{"compound": "C at the Ir(111)/β-Si3N4(0001) coincidence interface", "system": "most stable site, one solute atom per 1.60 nm², matched at 25:3 surface cells, rotated by 30°, Si3N4 strained by 3.2% and 3.2%", "method": "DFT (r2SCAN)", "remark": "an idealized interface, with no sites tried inside the Si3N4", "nearest N neighbour distance from the C solute [Å]": 1.27, "Bader charge on the C solute atom [e]": 0.36, "Voronoi atomic volume of segregated C [Å3]": 9.0}